Computed values

## Dy3PbC (Pm-3m)
r2SCAN results
volume: 23.4 Å³/atom

## Co$_5$MnGe$_2$ (P4/mmm, #123), (001) face
r2SCAN results
γ$_{surf}$: 2.11 J/m2

## Sr₄Dy₄AgCu₂AuTe₆Se₆ (Pm)
r²SCAN+rVV10 results
E$_{form}$: -1.58 eV/atom

## PtRhSi (P4/nmm, #129)
r2SCAN results
total magnetic moment per atom: 0.00 μB per atom

## Co$_2$BeO$_4$ (P6$_3$mc, #186)
DD-r²SCANH results
offset of the lowest direct gap above the band gap computed with DD-r²SCANH: 0.00 eV

## BiZnMgCsSe (C222$_1$, #20), (131) face
r2SCAN results
γ$_{surf}$: 0.28 J/m2

## HfPbS$_3$ (Pnma, #62)
r²SCAN+rVV10 results
total magnetic moment per atom: 0.00 μB per atom

## Hf2TlC (R-3m)
r2SCAN results
total magnetic moment per atom: 0.00 μB per atom

## Bi$_2$PTe$_3$IBr$_2$ (Cm, #8)
HSE06 with spin-orbit coupling results
HSE06+SOC band gap: 0.50 eV
valence-band-edge spin splitting calculated with HSE06: 181 meV
HSE06 linear spin-splitting constant α$_{VBM}$: 2.22 eV Å
Rashba character of the spin texture around the valence band maximum in HSE06: 98 %
HSE06 share of the spin texture along one axis near the VBM: 61 %
overall single-axis fraction of the VBM spin texture (HSE06): 59 %

## V2BF7 (P-3), temperature: 300
Boltzmann equation in PET-OMat, on a structure that the potential relaxed and DFT didn't results
MLIP-BTE mean free path Λ$_{50}$ at 50% thermal conductivity accumulation at 300 K: 15.2 nm

## Au$_5$K (P6/mmm, #191), (30-31) face
r2SCAN results
work function Φ: 4.10 eV

## chalcopyrite zinc germanium nitride
TASK results
calculated energy difference ΔE$_g$ between the smallest direct and fundamental band gaps in TASK: 0.00 eV

## Al$_2$InAuPd$_2$Ti$_3$Li$_2$ (Imm2, #44)
B3LYP results
total (electronic + ionic) dielectric constant: 32.2

## Be$_2$MgGd$_2$Si$_2$O$_{10}$ (P2$_1$/c, #14)
r2SCAN results
volume: 10.5 Å³/atom

## wulfenite (lead(II) molybdate), temperature: 900, bands: hse06, carriers: electrons, doping: 19
strained cells' levels (r²SCAN, without spin-orbit coupling) results
CBM deformation potential E$_{def}$: 0.5 eV

## Ag$_4$Ca$_3$I$_{10}$ (P-1, #2), (01-1) face
r2SCAN results
remark: perhaps lowered by a distortion
γ$_{surf}$: 0.15 J/m2

## Ru4RhPdAg6Zn3Ge2Si (P4mm)
PBEsol results
volume: 14.4 Å³/atom

## SnGeTe$_2$ (R3m, #160), temperature: 300, bands: hse06, carriers: holes, doping: 19
phonons at Γ and the response to a field (r²SCAN+rVV10) results
DC dielectric constant specified in the AMSET settings: 157.7
effective polar phonon frequency in energy units: 17 meV

## InMg$_3$N$_3$ (P2/m, #10)
r2SCAN results
density: 4.06 g/cc
atomization energy per atom: 3.77 eV/atom

## ZnGaAl (P3m1)
r2SCAN results
E$_{form}$: 0.08 eV/atom

## Ta$_2$Zn$_4$O$_9$ (P-3c1, #165)
r2SCAN results
bulk modulus K: 178 GPa

## lanthanum gallium garnet (Ia-3d, #230)
r²SCANh results
total magnetic moment per atom: 0.00 μB per atom

## MoSI (F-43m, #216), temperature: 900, bands: hse06, carriers: electrons, doping: 19
strained cells' levels (r²SCAN, without spin-orbit coupling) results
CBM deformation potential E$_{def}$: 2.6 eV

## Ca5(BO3)3F (Cm), (11-1) surface
r2SCAN results
γ$_{surf}$: 0.92 J/m2

## W$_7$O$_{26}$P$_2$ (P321, #150), (0001) face
r²SCAN+U results
VBM depth below vacuum: 9.57 eV

## hexagonal cadmium selenide
HSE06 results
calculated minimum direct energy gap: 1.58 eV
bandgap calculated with spin–orbit coupling (SOC): 1.45 eV
experiment: band gap = 1.8 eV (0 K), band gap = 1.74 eV (300 K)

## Tc$_2$MoSi (P4/mmm, #123)
PBEsol results
density: 9.67 g/cc
E$_{hull}$ (compound itself excluded from the hull): 101 meV per atom
electronic density of states at the Fermi level N(E$_F$): 0.47 per eV per atom

## Sm₇ScMo₆O₃₀ (samarium scandium molybdenum oxide) (R3̄, no. 148)
r²SCAN+U results
volume: 12.4 Å³/atom

## Mo$_2$TaS$_6$ (Cmcm, #63)
r2SCAN results
ω$_{ln}$: 21.9 meV
r2SCAN London penetration depth λ$_L$ in the clean limit: 106 nm
r2SCAN superconducting coherence length in the clean limit: 322 nm
spread of SC gap Δ(k) over the FS, r2SCAN: 47 %
λ⟨ω²⟩ (r2SCAN): 310 meV²

## KTaO2 (R3m)
HSE06 with spin-orbit coupling where it matters, at 300 K results
valence-band DOS effective mass m$_d$* from HSE06: 0.60 m_0

## AlGeSe (R-3m)
r²SCAN+rVV10 results
E$_{form}$: -0.58 eV/atom

## KSbSe$_2$ (C2/c, #15)
r2SCAN results
total magnetic moment per atom: 0.00 μB per atom